Task: estimate the DFT (PBEsol) result for the band of the Si-H stretch of SiH bonded to three Si (2 modes per cell) at the reacting site after the step Si-H* + RuCp2 → Si-Ru(C5H5)* + CpH on hydrogen-terminated silicon (100)-(2×1) with one hydrogen atom at each end of every dimer (cell area 1.2 nm²) (remark: not checked against measurements; the product may have lower forms).
Answer: out-of-plane IR intensity per cell 22 km/mol

Task: estimate the rev-vdW-DF2 result for the band of the bend of CH bonded to two C and Hf (the 2nd highest in wavenumber of 6 such; one mode per cell) at the reacting site after the step O-H* + HfCp(NMe2)3 → O-Hf(C5H5)(NMe2)2* + HNMe2 on hydroxylated (101) face of α-cristobalite SiO$_{2}$ with 4.9 OH nm⁻² present as single silanols (cell area 1.6 nm²) (remark: not checked against measurements; the product may have lower forms).
Answer: out-of-plane IR intensity per cell 0.0 km/mol